Calculated properties

Calculations on rhombohedral In₂GaAlSb₄ in R3m with SevenNet-l3i5 (machine-learned potential) yield a bulk modulus of 35 GPa. With PBE+D3(BJ), we obtain for monoclinic Al₄Te₂SeS in Cm a bulk modulus of 28 GPa. With Stillinger-Weber (force field), we obtain for rhombohedral Hg₃Zn₂Se₂Te₃ in R3m a bulk modulus of 50 GPa. With PET-OMat-S (machine-learned potential), we obtain for trigonal InAuSb₂ in P3m1 a bulk modulus of 43 GPa. With PET-OMat-S (machine-learned potential), we obtain for Mo3RuPd2Si3 in P3m1 a bulk modulus of 169 GPa. With PBEsol+D3(BJ), we obtain for purple plague (AuAl₂) a bulk modulus of 125 GPa. With PBEsol, we obtain for hexagonal niobium monosulfide in P-6m2 a bulk modulus of 199 GPa. Calculations on trigonal WZrS₃Se in P3m1 with GFN1-xTB (tight binding) (remark: doubtful: it relaxed to a cell whose proportions differ from the given one's by over 8%) yield a bulk modulus of 57 GPa. Calculations on BP in P-6m2 with r²SCAN+rVV10 yield a bulk modulus of 71 GPa. Experiment gives BP (F-43m) a bulk modulus of 173 GPa. Calculations on monoclinic MgCo₃O₄ in P2/m with rigid-ion Morse (force field) (remark: doubtful) yield a bulk modulus of 161 GPa. Calculations on beta-magnesium chloride in P-3m1 with rVV10 yield a bulk modulus of 25 GPa. With PET-OMAD-S (machine-learned potential), we obtain for cubic TaRuAgAl in F-43m a bulk modulus of 189 GPa. Calculations on TiSSe in P3m1 with PBE+D3(BJ) yield a bulk modulus of 42 GPa. Calculations on trigonal AlNbC₂ in P3m1 with PET-OMat-S (machine-learned potential) yield a bulk modulus of 163 GPa. With MACE-MPA-0+D3(BJ) (machine-learned potential), we obtain for BaCaTi2O6 in Fm-3m a bulk modulus of 186 GPa. With PET-OMat-S (machine-learned potential), we obtain for monoclinic CaScGa₈ in C2/m a bulk modulus of 57 GPa.